- Al2IrSr (space group R3m): DFT (r2SCAN) quadrupole coupling size (Ir) 479 MHz, highest NQR line (Ir) 240 MHz
- Li2Hg2In (space group P4/mbm): DFT (r2SCAN) quadrupole coupling size (Hg) 101 MHz, highest NQR line (Hg) 55.4 MHz
- AuCuCa4N2 (space group Amm2): DFT (r2SCAN) quadrupole coupling size (Au) 269 MHz, highest NQR line (Au) 139 MHz
- ZnAu2Hf (space group P4/mmm): DFT (r2SCAN) quadrupole coupling size (Au) 112 MHz, highest NQR line (Au) 55.9 MHz
- Al5IrHf (space group P4/mmm): DFT (r2SCAN) quadrupole coupling size (Ir) 178 MHz, highest NQR line (Ir) 88.8 MHz
- NiIrF6 (space group R-3): r2SCAN+U quadrupole coupling size (Ir) 869 MHz, highest NQR line (Ir) 435 MHz
- IrRbTe2 (space group R-3m): r2SCAN+rVV10 quadrupole coupling size (Ir) 202 MHz, highest NQR line (Ir) 101 MHz
- Zn6Au3Ba2 (space group P-62m): DFT (r2SCAN) quadrupole coupling size (Au) 277 MHz, highest NQR line (Au) 154 MHz
- Ga4Zn3IrLa2 (space group P-4m2): DFT (r2SCAN) quadrupole coupling size (Ir) 360 MHz, highest NQR line (Ir) 180 MHz
- Hg2CaCs3Br9 (space group P-3m1): r2SCAN+rVV10 quadrupole coupling size (Hg) 1.46 MHz, highest NQR line (Hg) 0.730 MHz
- Al7AuCa2 (space group P-4m2): DFT (r2SCAN) quadrupole coupling size (Au) 141 MHz, highest NQR line (Au) 70.6 MHz
- Zn2AuIr (space group P4/mmm): DFT (r2SCAN) quadrupole coupling size (Au) 410 MHz, highest NQR line (Au) 205 MHz